TiMo3N4 in C2/m
functional: PET-OMAD-S (machine-learned potential)
bulk modulus B: 320 GPa

In3Ag5O4 in C2/m
functional: SevenNet-0 (machine-learned potential)
bulk modulus B: 46 GPa

2H-tungsten disulphide
functional: rev-vdW-DF2
bulk modulus B: 58 GPa
lab value: bulk modulus = 61 GPa

Pt3NiGeSi3 in Pm
functional: SevenNet-l3i5 (machine-learned potential)
bulk modulus B: 146 GPa

CaF2-type cobalt disilicide
functional: DFT (PBEsol)
bulk modulus B: 195 GPa
lab value: CoSi2 (Fm-3m): bulk modulus = 158 GPa (298 K, 660 Å film on Si(100), from fitted C11 and C12, Brillouin scattering)

wurtzite InAs in P63mc
functional: GFN1-xTB (tight binding)
bulk modulus B: 53 GPa
lab value: InAs (F-43m): bulk modulus = 61 GPa

gallium(III) arsenide (GaAs) in P63/mmc
functional: DFT (PBEsol)
bulk modulus B: 83 GPa
lab value: GaAs (zincblende, F-43m): bulk modulus = 75.5 GPa (300 K)

Sn3C2Ge in P3m1
functional: PET-OMat-S (machine-learned potential)
bulk modulus B: 74 GPa